{"compound": "NiPdSi", "space_group": "P4/nmm", "method": "DFT (LDA)", "density of states within about 0.4 eV of the Fermi level [states/eV per atom]": 0.168}
{"compound": "MnFe2", "space_group": "Fmmm", "method": "DFT (LDA)", "density of states within about 0.4 eV of the Fermi level [states/eV per atom]": 1.328, "spin polarisation near the Fermi level [%]": 36.13, "largest spin moment on one atom [μB]": 2.085}
{"compound": "Sr2HgSn", "space_group": "P4/mmm", "method": "AM05", "density of states within about 0.4 eV of the Fermi level [states/eV per atom]": 0.486}
{"compound": "La2Ni4InPb", "space_group": "P2/m", "system": "2 + 2 superlattice", "method": "DFT-r2SCAN", "density of states within about 0.4 eV of the Fermi level [states/eV per atom]": 0.693}